Simulation summary

[DFT-r2SCAN] Ni-Cd compound Ni₇Cd (Fm3̄m, No. 225) (remark: doubtful: it includes the strain energy of another functional's geometry): energy of formation = 0.13 eV per atom
[DFT-r2SCAN] calcium tin bismuth oxide CaSnBi₂O₈ (Immm, No. 71): energy of formation = -1.51 eV per atom
[DFT-r2SCAN] Ir-Ru-Ni-Al compound IrRuNi₄Al₆ (I4mm, No. 107): density of states within about 0.4 eV of the Fermi level = 0.388 states/eV per atom, shear modulus (Hill average) = 98.11 GPa, Young's modulus (Hill average) = 251.9 GPa, elastic constant C11 = 338.2 GPa, elastic constant C12 = 86.20 GPa, elastic constant C13 = 161.0 GPa
[MEAM (force field)] Fe-Ni compound Fe₇Ni₂ (P3̄1m, No. 162): volume = 11.7 Å³ per atom
[DFT-PBEsol] Ti2MnPt2CuIn2 (P-4m2): elastic constant C13 = 130.9 GPa, elastic constant C33 = 150.1 GPa, elastic constant C44 = 77.44 GPa, largest spin moment on one atom = 2.329 μB, Poisson's ratio (Hill average) = 0.384, longitudinal speed of sound in a polycrystal = 3.804 km/s
[DFT-HSE06] Ta-Pd compound TaPd (R3̄m, No. 166): longitudinal speed of sound in a polycrystal = 4.347 km/s, transverse speed of sound in a polycrystal = 1.928 km/s, elastic Debye temperature = 255.3 K
[DFT-HSE06] Fe-Mn-Pd compound Fe₂MnPd (Fm3̄m, No. 225), at 5 GPa: net moment = 2.65 μB per atom
[HSE06+D3] montroydite (HgO), -2.4% biaxial strain in the (010) plane: calculated band gap = 2.79 eV [experimental value: unstrained HgO (Pnma): band gap 2.21 eV (300 K)]
[DFT-r2SCAN] Ga2Al2NAs3 (Cm), on the lattice of Ga2Al2NP3: mean distance to the nearest neighbour = 2.134 Å, mean distance from the As site to its 4 nearest neighbours = 2.358 Å
[DFT-r2SCAN] Nb4Al (Fmmm): volume = 17.5 Å³ per atom
[DFT-PBEsol] TiCuSi (P63/mmc): energy of formation = -0.56 eV per atom
[DFT-r2SCAN] Sr2Cu2HfSe5 (C2/m): volume = 23.4 Å³ per atom
[mBJ] calcium hafnium tin oxide Ca₃HfSnO₇ (I4mm, No. 107): hole mass (harmonic mean over directions) = 1.657 m_e
[DFT-HSE06] uranium platinum boride UPt₄B (P6/mmm, No. 191), +0.5% biaxial strain in the (11-20) plane: volume = 16.2 Å³ per atom
[PET-OMat-S (machine-learned potential)] AgSnGe₂Te₄ (P2/m, No. 10): shear modulus (Hill average) = 19.72 GPa, Young's modulus (Hill average) = 52.03 GPa, Poisson's ratio (Hill average) = 0.319, longitudinal speed of sound in a polycrystal = 3.356 km/s, transverse speed of sound in a polycrystal = 1.730 km/s, elastic Debye temperature = 190.4 K
[TM] SrCu2GeSe4 (I-42m), on the lattice of SrCu2GeS4: calculated band gap = 0.00 eV